Calculated properties

compound	case	theory	remark	result
the reaction CHCCHCHCC* + O* → CCCHCHCC* + OH* on Mo(110)	-	harmonic transition-state theory on rev-vdW-DF2	this method missed its lab check on barriers	log10 of the forward rate constant in s⁻¹ at 200 °C, per site at unit coverages -5.2; log10 of the forward rate constant in s⁻¹ at 300 °C, per site at unit coverages -2.0; log10 of the forward rate constant in s⁻¹ at 400 °C, per site at unit coverages 0.3; log₁₀(k_−1/s⁻¹), reverse step, per site with θ = 1 for each reacting adsorbate, T = 300 °C 8.1
CHC(ads) → CH(ads) + C(ads) on Ru(10-11)	-	harmonic transition-state theory on RPBE//rev-vdW-DF2	-	log10(k1/s⁻¹), forward step, T = 200 °C 7.3; log10(k1/s⁻¹), forward step, T = 300 °C 8.3; log10(k1/s⁻¹), forward step, T = 400 °C 9.0; log₁₀(k_−1/s⁻¹), reverse step, per site with θ = 1 for each reacting adsorbate, T = 300 °C -0.3
N loss from HCN* to give CH* and N* on the Si-terminated (10-11) facet of hexagonal-phase MoSi2	-	harmonic transition-state theory on r2SCAN+rVV10//rev-vdW-DF2	the same calculation in rev-vdW-DF2 missed its lab check on barriers; a much lower path may exist	log10(k1/s⁻¹), forward step, T = 200 °C -6.3; log10(k1/s⁻¹), forward step, T = 300 °C -2.8; log10(k1/s⁻¹), forward step, T = 400 °C -0.3; log₁₀(k_−1/s⁻¹), reverse step, per site with θ = 1 for each reacting adsorbate, T = 300 °C -2.0; log10 of the fraction of gas-phase collisions with the surface that lead to reaction at 300 °C -1.0
reaction Rh(EtCp)(chd)* → Rh(chd)* + (EtCp)* on Rh(211)	chd: 1,3-cyclohexadiene	harmonic transition-state theory on optB88-vdW//rev-vdW-DF2	the same calculation in rev-vdW-DF2 missed its lab check on barriers; DFT didn't follow the whole path; the saddle is mainly another motion than the bond's breaking	log10(k1/s⁻¹), forward step, T = 200 °C 12.5; log10(k1/s⁻¹), forward step, T = 300 °C 12.6; log10(k1/s⁻¹), forward step, T = 400 °C 12.7; log₁₀(k_−1/s⁻¹), reverse step, per site with θ = 1 for each reacting adsorbate, T = 300 °C -1.6; log10 of the fraction of gas-phase collisions with the surface that lead to reaction at 300 °C 0.0
cleavage of hydrogen from surface-bound SiH2Br2, with SiHBr2 and H both staying adsorbed, on C54-TiSi2(111) terminated by silicon	-	harmonic transition-state theory on r2SCAN+rVV10//rev-vdW-DF2	the same calculation in rev-vdW-DF2 missed its lab check on barriers; no saddle, as the path falls straight to the products	log10(k1/s⁻¹), forward step, T = 200 °C 12.1; log10(k1/s⁻¹), forward step, T = 300 °C 12.2; log10(k1/s⁻¹), forward step, T = 400 °C 12.2; log₁₀(k_−1/s⁻¹), reverse step, per site with θ = 1 for each reacting adsorbate, T = 300 °C 7.8; log10 of the fraction of gas-phase collisions with the surface that lead to reaction at 300 °C -0.1
reaction AlH2* + CuI* → AlH2I* + Cu* on the Al-terminated θ-CuAl2(001) surface	-	harmonic transition-state theory on r2SCAN+rVV10//rev-vdW-DF2	the same calculation in rev-vdW-DF2 missed its lab check on barriers; the surface itself rearranges	log10 of the forward rate constant in s⁻¹ at 200 °C, per site at unit coverages 7.5; log10 of the forward rate constant in s⁻¹ at 300 °C, per site at unit coverages 8.3; log10 of the forward rate constant in s⁻¹ at 400 °C, per site at unit coverages 8.9; log₁₀(k_−1/s⁻¹), reverse step, per site with θ = 1 for each reacting adsorbate, T = 300 °C 9.9
*Ta(CH2)(CH3) → *Ta(CH3) + *CH2 on the Si-terminated (10-12) facet of TaSi2	-	harmonic transition-state theory on rev-vdW-DF2	this method missed its lab check on barriers	log10(k1/s⁻¹), forward step, T = 200 °C 2.6; log10(k1/s⁻¹), forward step, T = 300 °C 4.4; log10(k1/s⁻¹), forward step, T = 400 °C 5.6
reaction NiCp2* + H* → Ni(Cp)* + CpH* on Ni/Si-terminated NiSi(111)	-	harmonic transition-state theory on rev-vdW-DF2	this method missed its lab check on barriers; the surface itself rearranges; the saddle is only one stage's, and another may be higher; DFT didn't follow the whole path	log10 of the forward rate constant in s⁻¹ at 200 °C, per site at unit coverages -4.6; log10 of the forward rate constant in s⁻¹ at 300 °C, per site at unit coverages -1.6; log10 of the forward rate constant in s⁻¹ at 400 °C, per site at unit coverages 0.6; log₁₀(k_−1/s⁻¹), reverse step, per site with θ = 1 for each reacting adsorbate, T = 300 °C -19.9
the reaction cyclo[CH(SiH3)CHCHCHCH]* → (Cp)* + SiH3* on Co/Si-terminated CoSi(100)	-	harmonic transition-state theory on RPBE//rev-vdW-DF2	it probably has a faster way to split	log10(k1/s⁻¹), forward step, T = 200 °C 5.2; log10(k1/s⁻¹), forward step, T = 300 °C 6.5; log10(k1/s⁻¹), forward step, T = 400 °C 7.5; log₁₀(k_−1/s⁻¹), reverse step, per site with θ = 1 for each reacting adsorbate, T = 300 °C 4.3; log10 of the fraction of gas-phase collisions with the surface that lead to reaction at 300 °C -5.8
dissociation of adsorbed CH2NH2 into adsorbed CHNH2 and H on the Al/Ni-terminated NiAl(110) surface	-	harmonic transition-state theory on rev-vdW-DF2	this method missed its lab check on barriers	log10(k1/s⁻¹), forward step, T = 200 °C 6.6; log10(k1/s⁻¹), forward step, T = 300 °C 7.6; log10(k1/s⁻¹), forward step, T = 400 °C 8.4; log₁₀(k_−1/s⁻¹), reverse step, per site with θ = 1 for each reacting adsorbate, T = 300 °C 9.1
the reaction SiH3SiH* → SiH3* + SiH* on Si-terminated MnP-type RhSi(011) (axes b < a < c)	-	harmonic transition-state theory on r2SCAN+rVV10//rev-vdW-DF2	the same calculation in rev-vdW-DF2 missed its lab check on barriers	log10(k1/s⁻¹), forward step, T = 200 °C 6.6; log10(k1/s⁻¹), forward step, T = 300 °C 7.7; log10(k1/s⁻¹), forward step, T = 400 °C 8.5; log₁₀(k_−1/s⁻¹), reverse step, per site with θ = 1 for each reacting adsorbate, T = 300 °C 3.7
the reaction Ti(NH2)Br4* → Ti(NH)Br4* + H* on N/Ti-terminated TiN(100)	-	harmonic transition-state theory on r2SCAN+rVV10//rev-vdW-DF2	the same calculation in rev-vdW-DF2 missed its lab check on barriers	log10(k1/s⁻¹), forward step, T = 200 °C 0.3; log10(k1/s⁻¹), forward step, T = 300 °C 2.5; log10(k1/s⁻¹), forward step, T = 400 °C 4.0; log₁₀(k_−1/s⁻¹), reverse step, per site with θ = 1 for each reacting adsorbate, T = 300 °C 6.7
the reaction cyclo[CCH2CH2CHCH(O)CH2CH2CH]* → cyclo[CCCH2CH2CH(O)CHCH2CH2]* + H* on Ir(211)	-	harmonic transition-state theory on r2SCAN+rVV10//rev-vdW-DF2	the same calculation in rev-vdW-DF2 missed its lab check on barriers	log10(k1/s⁻¹), forward step, T = 200 °C 11.4; log10(k1/s⁻¹), forward step, T = 300 °C 11.7; log10(k1/s⁻¹), forward step, T = 400 °C 11.9; log₁₀(k_−1/s⁻¹), reverse step, per site with θ = 1 for each reacting adsorbate, T = 300 °C 4.1
MoOCl2* decomposition to MoOCl* + Cl* over Mo/N-terminated β-Mo2N(001)	-	harmonic transition-state theory on r2SCAN+rVV10//rev-vdW-DF2	the same calculation in rev-vdW-DF2 missed its lab check on barriers	log10(k1/s⁻¹), forward step, T = 200 °C 12.3; log10(k1/s⁻¹), forward step, T = 300 °C 12.4; log10(k1/s⁻¹), forward step, T = 400 °C 12.4; log₁₀(k_−1/s⁻¹), reverse step, per site with θ = 1 for each reacting adsorbate, T = 300 °C 7.3
CCHC(ads) → CHC(ads) + C(ads) on Ni(111)	-	harmonic transition-state theory on rev-vdW-DF2	this method missed its lab check on barriers	log10(k1/s⁻¹), forward step, T = 200 °C 0.3; log10(k1/s⁻¹), forward step, T = 300 °C 2.6; log10(k1/s⁻¹), forward step, T = 400 °C 4.2; log₁₀(k_−1/s⁻¹), reverse step, per site with θ = 1 for each reacting adsorbate, T = 300 °C 4.0
the reaction CH3CH(CH2)NCHCNC* → CH3C(CH2)NCHCNC* + H* on Ni-terminated δ-Ni2Si(100) (axes b < a < c)	-	harmonic transition-state theory on r2SCAN+rVV10//rev-vdW-DF2	the same calculation in rev-vdW-DF2 missed its lab check on barriers	log10(k1/s⁻¹), forward step, T = 200 °C 7.7; log10(k1/s⁻¹), forward step, T = 300 °C 8.6; log10(k1/s⁻¹), forward step, T = 400 °C 9.2; log₁₀(k_−1/s⁻¹), reverse step, per site with θ = 1 for each reacting adsorbate, T = 300 °C 4.7